r2SCAN predicts that NaAu2Zn3 in P6/mmm has a ρ of 9.38 g/cc, an atomization energy per atom of 2.32 eV per atom and a density of states at the Fermi level of 0.36 per eV per atom.